DFT results

crystal, symmetry, case, functional, result
pyrolusite (manganese dioxide), -, -1% biaxial strain in the (100) plane, MACE-MPA-0 (machine-learned potential), E_strained − E_unstrained 1.421 meV atom⁻¹; mean in-plane stress (negative in compression) -2.205 GPa
Sn2GeTe3, P-3m1, -2% biaxial strain in the (11-20) plane, PET-MAD-S 1.6 (machine-learned potential), E_strained − E_unstrained 6.313 meV atom⁻¹; mean in-plane stress (negative in compression) -1.723 GPa
GeSi₂N₄, Cc, -1% uniaxial strain along [001], PBEsol, E_strained − E_unstrained 1.476 meV atom⁻¹; longitudinal stress in uniaxial tension (+) or compression (−) -4.503 GPa
ZrMo₂O₈ (zirconium molybdate), -, "atomically thin sheet, +1% biaxial strain in its plane", CHGNet 0.3.0+D3(BJ) (machine-learned potential), E_strained − E_unstrained 0.911 meV atom⁻¹; mean in-plane 2D stress (positive = tensile) 0.543 N/m
Ga₅PAs₄, R3m, +1% biaxial strain in the (0001) plane, CHGNet 0.3.0 (machine-learned potential), E_strained − E_unstrained 1.106 meV atom⁻¹; mean in-plane stress (negative in compression) 0.657 GPa
Ti4ZnPbC2, P-6m2, -2% uniaxial strain along [11-20], MACE-MPA-0 (machine-learned potential), E_strained − E_unstrained 3.868 meV atom⁻¹; longitudinal stress in uniaxial tension (+) or compression (−) -4.229 GPa
Al₄PSbAs₂, I4̄, +2.4% biaxial strain in the (001) plane, GFN1-xTB (tight binding), E_strained − E_unstrained 5.792 meV atom⁻¹; mean in-plane stress (negative in compression) 1.663 GPa
TiMoN₂ (titanium molybdenum nitride), C2/m, -0.8% biaxial strain in the (100) plane, PET-MAD-S 1.6 (machine-learned potential), E_strained − E_unstrained 2.165 meV atom⁻¹; mean in-plane stress (negative in compression) -4.331 GPa
intermetallic Li₁₃Sn₅, P3̄m1, -0.8% uniaxial strain along [1-100], PET-OMAD-S (machine-learned potential), E_strained − E_unstrained 0.184 meV atom⁻¹; longitudinal stress in uniaxial tension (+) or compression (−) -0.418 GPa
IrCoSi₂ (iridium cobalt silicide), P2₁, +1% biaxial strain in the (001) plane, MACE-MPA-0 (machine-learned potential), E_strained − E_unstrained 2.446 meV atom⁻¹; mean in-plane stress (negative in compression) 3.192 GPa
HfZrO4, I41/a, +1.5% shear strain between [110] and [001], PBE, E_strained − E_unstrained 0.106 meV atom⁻¹; shear stress component 0.211 GPa
Sr₂Hf₂SiCl₅, Immm, -0.5% biaxial strain in the (010) plane, PBEsol, E_strained − E_unstrained 0.543 meV atom⁻¹; mean in-plane stress (negative in compression) -0.438 GPa